monoclinic Hg2TlAlCl4 (#8); DD-r²SCANH; theoretical smallest direct gap 2.427 eV
Y2ScGaN4 (Cmmm); PET-OMAD-S (machine-learned potential) (remark: without LO-TO splitting); highest zone-center phonon 646 cm⁻¹